grain boundary diffusion of N along the Σ5 (210)[001] symmetric tilt grain boundary in fcc Ir by RPBE (remark: the same calculation in r2SCAN missed its lab check) → E_seg relative to the most stable bulk Ir site (negative = bound) -1.12 eV